Simulation summary

We ran DFT (PBE) on YScMgZn in F-43m and found that its E_f is -0.18 eV/atom.
When TaNF in I4/mmm is calculated with r2SCAN meta-GGA, the E_f is -2.08 eV/atom.
We ran r2SCAN meta-GGA on Rb2TcF6 in P-3m1 and found that its E_f is -2.87 eV/atom.
When cubic Ba2BiTaO6 in Fm-3m is calculated with r2SCAN+rVV10, the E_f is -2.82 eV/atom.
We ran r2SCAN meta-GGA on Pb2(PO4)I in P-1 and found that its E_f is -1.83 eV/atom.
When ScCo3Al2 in P-3m1 is calculated with DFT (PBE), the E_f is -0.51 eV/atom.
We ran r2SCAN meta-GGA on Co2BeSi in P4/mmm and found that its E_f is -0.45 eV/atom.
We ran r2SCAN+U on Sr3BiFe4O12 in Pmm2 and found that its E_f is -2.04 eV/atom.
When Ba(OH)2·H2O in Pm is calculated with r2SCAN+rVV10, the E_f is -1.62 eV/atom. In experiments on Ba(OH)2(H2O) (phase not stated), the formation enthalpy is -299 kcal/mol (298 K).
When LaAuZn in P63/mmc is calculated with DFT (PBE), the E_f is -0.68 eV/atom.
When Pt5P2 in C2/c is calculated with DFT (PBE), the E_f is -0.23 eV/atom.
When LiCu3HfS4 in P-43m is calculated with DFT (PBE), the E_f is -0.83 eV/atom.
When Ba5Lu2Hf5O18 in P3 is calculated with HSE06 hybrid DFT, the E_f is -3.45 eV/atom.
When Cu2ZnB2S5 in C2 is calculated with r2SCAN meta-GGA, the E_f is -0.52 eV/atom.
We ran HSE06+D3 on SnP2S6 in R3 and found that its E_f is -0.36 eV/atom.
When Zr5Si2O4S4 in I4/mmm is calculated with DFT (PBE), the E_f is -2.15 eV/atom.